With PBE+U, we obtain for CoBa<sub>2</sub>O<sub>3</sub> in C2/c an energy of formation of -2.42 eV per atom.
Calculations on NiRuGe<sub>2</sub> in Pmc2<sub>1</sub> with PBEsol yield an energy of formation of -0.34 eV per atom.